DFT results

Task: estimate the r²SCAN result for a Zn atom (bonded to 4 O; 3.61 Å from the defect) at an O vacancy (charge +2; the missing O was bonded to 3 Ga; nearest metals Ga at 1.8 Å, Ga at 1.8 Å, Ga at 2.3 Å, Zn at 3.3 Å and Zn at 3.4 Å) in amorphous gallium zinc oxide with an atomic Ga:Zn ratio of 1:1 (remark: not checked against measurements; a learned potential made the glass; includes a lasting rearrangement of the glass; without the cell's charged background, about 0.2 eV higher per unit of positive charge; with the core hole its sign may differ).
Answer: initial-state contribution to the Zn 1s binding energy shift from the average over Zn atoms in the defect-free film 0.17 eV and initial-state contribution to the Zn 1s binding energy shift, referenced to the same atom with no defect present 0.16 eV

Task: estimate the r²SCAN result for a Zn atom (bonded to 4 O; 2.80 Å from the defect) at an O vacancy (charge +2; the missing O was bonded to 1 Ga and 3 Zn; nearest metals Zn at 2.2 Å, Zn at 2.4 Å, Zn at 2.8 Å, Ga at 2.9 Å and Ga at 3.1 Å) in amorphous gallium zinc oxide with an atomic Ga:Zn ratio of 1:5 (remark: not checked against measurements; a learned potential made the glass; includes a lasting rearrangement of the glass; without the cell's charged background, about 0.2 eV higher per unit of positive charge; with the core hole its sign may differ).
Answer: initial-state contribution to the Zn 1s binding energy shift from the average over Zn atoms in the defect-free film 0.39 eV and initial-state contribution to the Zn 1s binding energy shift, referenced to the same atom with no defect present 0.23 eV

Q: What does r²SCAN give for a Zn atom (bonded to 4 O; 3.08 Å from the defect) at an O vacancy holding two H (charge +2; as one H on metal and a hydroxyl; the missing O was bonded to 1 In and 2 Zn; nearest metals Zn at 1.9 Å, Zn at 2.0 Å, In at 2.2 Å, Zn at 2.7 Å and Zn at 3.1 Å) in a-InGaZnO (In:Ga:Zn = 5:1:6) (remark: not checked against measurements; a learned potential made the glass; without the cell's charged background, about 0.2 eV higher per unit of positive charge; with the core hole its sign may differ)?
A: The initial-state contribution to the Zn 1s binding energy shift from the average over Zn atoms in the defect-free film is 0.10 eV and the initial-state contribution to the Zn 1s binding energy shift, referenced to the same atom with no defect present is -0.17 eV.

Q: What does r²SCAN give for a Zn atom (bonded to 4 O; 3.24 Å from the defect) at interstitial H (charge -1; as a hydroxyl; nearest metals Ga at 2.5 Å, Zn at 2.5 Å, Ga at 2.5 Å, Ga at 2.7 Å and Ga at 2.8 Å) in amorphous gallium zinc oxide with an atomic Ga:Zn ratio of 2:1 (remark: not checked against measurements; a learned potential made the glass; metals trap two of the electrons; without the cell's charged background, about 0.2 eV higher per unit of positive charge; with the core hole its sign may differ)?
A: The initial-state contribution to the Zn 1s binding energy shift from the average over Zn atoms in the defect-free film is -0.54 eV and the initial-state contribution to the Zn 1s binding energy shift, referenced to the same atom with no defect present is 0.08 eV.

Task: estimate the r²SCAN result for a Zn atom (neighbours O at 1.91, 2.00, 2.07 and 2.41 Å; H at 1.65 Å; nearest metal Zn at 2.86 Å; 1.65 Å from the defect) at an O vacancy with one H 3.7 Å away (charge -1; as H on metal; the missing O was bonded to 4 Zn; the metals nearest to the vacant site are Zn at 1.3 Å, Zn at 1.7 Å, Zn at 1.7 Å, Zn at 2.8 Å and In at 3.3 Å) in amorphous In-Zn oxide (In:Zn = 1:3) (remark: not checked against measurements; a learned potential made the glass; it may ionize in a larger cell; metals trap two of the electrons, and in HSE06 such forms are almost never as stable as charge +1; includes a lasting rearrangement of the glass; without the cell's charged background, about 0.2 eV higher per unit of positive charge; with the core hole its sign may differ).
Answer: initial-state contribution to the Zn 1s binding energy shift from the average over Zn atoms in the defect-free film 0.12 eV and initial-state contribution to the Zn 1s binding energy shift, referenced to the same atom with no defect present 0.49 eV

Q: What does r²SCAN give for a Zn atom (bonded to 4 O; 3.06 Å from the defect) at an O vacancy (charge +2; the missing O was bonded to 4 Zn; nearest metals Zn at 2.1 Å, Zn at 2.4 Å, Zn at 2.5 Å, Zn at 3.1 Å and Zn at 3.2 Å) in amorphous indium zinc oxide with an atomic In:Zn ratio of 1:5 (remark: not checked against measurements; a learned potential made the glass; includes a lasting rearrangement of the glass; without the cell's charged background, about 0.2 eV higher per unit of positive charge; with the core hole its sign may differ)?
A: The initial-state contribution to the Zn 1s binding energy shift from the average over Zn atoms in the defect-free film is 0.42 eV and the initial-state contribution to the Zn 1s binding energy shift, referenced to the same atom with no defect present is 0.30 eV.

Task: estimate the r²SCAN result for a Zn atom (bonded to 5 O; 3.41 Å from the defect) at an O vacancy (charge +2; the missing O was bonded to 1 In, 1 Ga and 1 Zn; nearest metals Ga at 1.9 Å, Zn at 2.1 Å, In at 3.0 Å, In at 3.1 Å and In at 3.4 Å) in a-InGaZnO (In:Ga:Zn = 1:2:1) (remark: not checked against measurements; a learned potential made the glass; the structure isn't a minimum in HSE06; includes a lasting rearrangement of the glass; without the cell's charged background, about 0.2 eV higher per unit of positive charge; with the core hole its sign may differ).
Answer: initial-state contribution to the Zn 1s binding energy shift from the average over Zn atoms in the defect-free film 0.18 eV and initial-state contribution to the Zn 1s binding energy shift, referenced to the same atom with no defect present 0.23 eV

Task: estimate the r²SCAN result for a Zn atom (bonded to 4 O; 3.58 Å from the defect) at an O vacancy holding one H (charge +1; as H on metal; the missing O was bonded to 3 Ga; nearest metals Ga at 1.9 Å, Ga at 2.0 Å, Ga at 2.1 Å, Ga at 3.0 Å and Ga at 3.5 Å) in amorphous gallium zinc oxide with an atomic Ga:Zn ratio of 5:1 (remark: not checked against measurements; a learned potential made the glass; without the cell's charged background, about 0.2 eV higher per unit of positive charge; with the core hole its sign may differ).
Answer: initial-state contribution to the Zn 1s binding energy shift from the average over Zn atoms in the defect-free film 0.36 eV and initial-state contribution to the Zn 1s binding energy shift, referenced to the same atom with no defect present -0.04 eV